DFT results

Mg₃Au [P6₃/mmc]; GGA-PBE (remark: doubtful); density of states within about 0.2 eV of the Fermi energy 0.311 states/eV per atom
LiGaSTe [Fmmm], at 1 GPa; GGA-PBEsol; density of states within about 0.2 eV of the Fermi energy 0.421 states/eV per atom
NbWS₂Se₂ [P3m1], -2.4% biaxial strain in the (0001) plane; GGA-PBE; density of states within about 0.2 eV of the Fermi energy 0.455 states/eV per atom
Na₆CSe [P6̄m2]; DFT-LDA; density of states within about 0.2 eV of the Fermi energy 0.227 states/eV per atom
Ba₂BiTaO₆ [P4/mmm]; GGA-PBE; density of states within about 0.2 eV of the Fermi energy 0.092 states/eV per atom
Y2CO [R-3m]; GGA-PBE (remark: doubtful); density of states within about 0.2 eV of the Fermi energy 0.101 states/eV per atom
B2 CoFe, +1% biaxial strain in the (001) plane; r²SCAN+rVV10; density of states within about 0.2 eV of the Fermi energy 0.327 states/eV per atom; average Fermi velocity 6.886 10⁵ m/s; spin polarisation near the Fermi level -18.99 %; maximum site-projected spin moment 3.050 Bohr magnetons [measured: unstrained CoFe (Pm-3m): ordered moment = 2.9 μB (for Fe, ordered alloy, neutron diffraction and magnetometer)]
ordered TiSe₀.₅S₀.₅ [P6̄m2]; GGA-PBE; density of states within about 0.2 eV of the Fermi energy 0.602 states/eV per atom; average Fermi velocity 2.403 10⁵ m/s
Zr₂TiPdSi₄ [Pm], -1.2% biaxial strain in the (001) plane; GGA-PBEsol; density of states within about 0.2 eV of the Fermi energy 0.566 states/eV per atom
Ru₂CoNi [P2/m]; WC; density of states within about 0.2 eV of the Fermi energy 1.653 states/eV per atom; average Fermi velocity 2.300 10⁵ m/s; spin polarisation near the Fermi level -18.22 %; maximum site-projected spin moment 1.691 Bohr magnetons
NbMoAl₄ [F222]; GGA-PBE; density of states within about 0.2 eV of the Fermi energy 0.831 states/eV per atom
L12 FePd₃; GGA-PBEsol; density of states within about 0.2 eV of the Fermi energy 0.870 states/eV per atom; average Fermi velocity 3.066 10⁵ m/s; spin polarisation near the Fermi level -45.14 %; maximum site-projected spin moment 3.336 Bohr magnetons [measured: ordered moment = 2.73 μB (AuCu3 type, for Fe, literature value, atomic order possibly incomplete)]